First-principles data

DFT-r2SCAN run on Tl2PdBr2Cl2 (Cmmm) finished: n-type PF_max (best axis, 600 K, τ = 10 fs) = 26.5 μW/(cm K²), peak thermoelectric power factor (PF) for holes along the most favourable axis at 600 K with a constant relaxation time of 10 fs = 11.2 μW/(cm K²), electron conductivity effective mass at n = 10²¹ cm⁻³ and 600 K = 1.17 m_0, hole conductivity effective mass at p = 10²¹ cm⁻³ and 600 K = 1.47 m_0, n-type Fermi surface complexity factor Nv*K* (10²¹ cm⁻³, 600 K) = 1.1
Boltzmann equation in PET-MAD, on a structure that the potential relaxed and DFT didn't run on LiTlSe2 (I-42d), temperature: 300 finished: Tr(κL)/3 at 300 K (BTE, ML interatomic potential) = 2.28 W m-1 K-1, κL along the highest-κL direction (BTE, MLIP, 300 K) = 2.42 W m-1 K-1, MLIP-BTE phonon thermal conductivity at 300 K, minimised over all directions = 2.20 W m-1 K-1, κL anisotropy (max/min) at 300 K from the phonon BTE with an ML potential = 1.10, average isotopically pure lattice thermal conductivity at 300 K (BTE, machine-learning potential) = 2.30 W m-1 K-1, MLIP-BTE average phonon linewidth normalized by frequency at 300 K = 1.9 %
DFT-HSE06 run on Hf7O10F8 (P2/m) finished: high-frequency dielectric constant = 3.16, minimum optical phonon frequency at q = 0 = 27 cm-1, highest zone-centre phonon wavenumber with the longitudinal-optical (LO) correction = 898 cm-1
r²SCAN+rVV10 run on CsCaICl2 (I4/mcm) finished: D_calc = 3.51 g cm⁻³, signed distance to the hull of all other phases (positive above) = 36 meV atom⁻¹, cohesive energy Ec = 3.80 eV per atom
DFT-r2SCAN run on Cu2GeSe4 (I-42m) finished: average volume per atom = 22.6 A^3/atom
r²SCAN+rVV10 run on KPdTlAs2 (Cmcm) finished: formation enthalpy = -0.36 eV per atom
DFT-r2SCAN run on Ta6Cu4Ga3 (P212121) finished: average volume per atom = 14.9 A^3/atom
DFT-r2SCAN run on MoNiB2 (Pnma) finished: average volume per atom = 9.1 A^3/atom